Calculated properties

DFT (r2SCAN) gives D011 Al₃Ni a density of states within about 0.4 eV of the Fermi level of 0.268 states/eV per atom. hybrid DFT (HSE06) gives Ge-site Ga (GaGe) in Ti₂GeN in R-3m (1 in 7) a density of states within about 0.4 eV of the Fermi level of 0.462 states/eV per atom. r2SCAN+rVV10 gives Co-site Ni (NiCo) (next to 6 Co, 2 Ge and 3 Si) in Co₇Ge₃Si in P3m1 (1 in 21) (remark: doubtful: the cells may differ in a second way, such as a distortion that only some of them made, so their differences needn't come from the stated change) a density of states within about 0.4 eV of the Fermi level of 0.687 states/eV per atom and a spin polarisation near the Fermi level of -35.03 %. BLYP gives Al-site Cd (CdAl) in In-Al compound In₂Al in C2/c (1 in 8) (remark: doubtful) a density of states within about 0.4 eV of the Fermi level of 0.406 states/eV per atom. DFT (PBEsol) gives a neutral vacant Pd site (VPd) in Sr-Pd-Zn compound Sr₂Pd₄Zn₅ in Fmmm (33-atom cell) a density of states within about 0.4 eV of the Fermi level of 0.379 states/eV per atom. DFT (r2SCAN) predicts that the Rh-Cu-Zn compound Rh₄CuZn₃ in I4/mmm has a density of states within about 0.4 eV of the Fermi level of 1.016 states/eV per atom. hybrid DFT (HSE06) gives a neutral Cu antisite on the Mg site (CuMg) in Mg-Y-Cu compound Mg₂YCu₉ in C2/m (36-atom cell) a density of states within about 0.4 eV of the Fermi level of 0.317 states/eV per atom. DFT (r2SCAN) predicts that the Mg-Ir-Cu-Al compound MgIrCuAl in F-43m (remark: doubtful: the k-mesh, or the interpolation on it, may be too coarse) has a density of states within about 0.4 eV of the Fermi level of 0.359 states/eV per atom.